When an O atom (neighbours Ga at 1.91 Å (which has 5 O), Ga at 1.91 Å (5 O), In at 2.20 Å (5 O); 3.59 Å from the defect) at an O vacancy holding one H (charge -1; as H on metal; the missing O was bonded to 2 In and 1 Ga; nearest metals Zn at 1.5 Å, In at 1.9 Å, Zn at 2.1 Å, Zn at 2.6 Å and Ga at 3.0 Å) in non-crystalline InGaZnO4 formed by cooling at 270 kelvin per picosecond is calculated with LAK on r2SCAN geometries (remark: such values missed their lab check; a learned potential made the glass; metals trap two of the electrons, and in HSE06 such forms are almost never as stable as charge +1; includes a lasting rearrangement of the glass), the oxygen-17 quadrupolar coupling C_Q is 3.06 MHz and the η_Q is 0.78.